r2SCAN+U gives MgCu$_2$O$_4$ (I4$_1$/amd) (nonmagnetic calculation) a rigidity modulus of 28.5 GPa and a Young's modulus of 76.9 GPa.

r2SCAN predicts that CrHf$_5$Sb$_2$ (I4/mcm) has a rigidity modulus of 65 GPa and a Young's modulus of 165 GPa.